Computed values

trigonal Nb<sub>2</sub>C (niobium subcarbide) [P-3m1, No. 164]
functional: r2SCAN meta-GGA
G-modulus: 96 GPa
E-modulus: 252 GPa

monoclinic Ni<sub>3</sub>PdSi<sub>4</sub> [Pm, No. 6]
functional: r2SCAN meta-GGA
G-modulus: 81 GPa
E-modulus: 212 GPa

monoclinic LaMoO<sub>4</sub> [P2<sub>1</sub>/c, No. 14]
functional: r2SCAN+rVV10
G-modulus: 58 GPa
E-modulus: 154 GPa

orthorhombic Sc<sub>3</sub>Ni<sub>4</sub>Ge<sub>4</sub> [Immm, No. 71]
functional: r2SCAN+rVV10
G-modulus: 88 GPa
E-modulus: 219 GPa

infinite-layer SrFeO<sub>2</sub>
functional: r2SCAN meta-GGA
G-modulus: 68 GPa
E-modulus: 172 GPa

orthorhombic TaAl<sub>2</sub> [Pnma, No. 62]
functional: r2SCAN meta-GGA
G-modulus: 96 GPa
E-modulus: 238 GPa

cubic perovskite barium titanium oxide
functional: r2SCAN meta-GGA
G-modulus: 119 GPa
E-modulus: 293 GPa
measured: Young's modulus 120 GPa (cubic, ceramic, above Tc); BaTiO3 (P4mm): shear modulus 37 GPa (298 K)

orthorhombic Mg<sub>2</sub>HgSe<sub>3</sub> [Cmc2<sub>1</sub>, No. 36]
functional: r2SCAN meta-GGA
G-modulus: 16 GPa
E-modulus: 43 GPa

tetragonal Ag<sub>2</sub>InAlSe<sub>4</sub> [I-4, No. 82]
functional: r2SCAN meta-GGA
G-modulus: 15 GPa
E-modulus: 42 GPa

GaAlO3 [Pna21]
functional: r2SCAN+rVV10
G-modulus: 93 GPa
E-modulus: 244 GPa

orthorhombic NaAg<sub>6</sub>Al<sub>6</sub> [Immm, No. 71]
functional: r2SCAN meta-GGA
G-modulus: 31 GPa
E-modulus: 83 GPa

tetragonal Zr<sub>2</sub>CoGa<sub>8</sub> [P4/mmm, No. 123]
functional: r2SCAN meta-GGA
G-modulus: 52 GPa
E-modulus: 136 GPa

tetragonal Li<sub>2</sub>CaHfF<sub>8</sub> [I-4, No. 82]
functional: r2SCAN+rVV10
G-modulus: 32 GPa
E-modulus: 86 GPa

rhombohedral KLaS<sub>2</sub> (potassium lanthanum sulfide) [R-3m, No. 166]
functional: r2SCAN+rVV10
G-modulus: 26 GPa
E-modulus: 64 GPa

monoclinic Cu<sub>3</sub>HgTe<sub>2</sub> [C2/m, No. 12]
functional: r2SCAN+rVV10
G-modulus: 13 GPa
E-modulus: 33 GPa

Ta2Co3Ge [P63/mmc]
functional: r2SCAN meta-GGA
G-modulus: 109 GPa
E-modulus: 281 GPa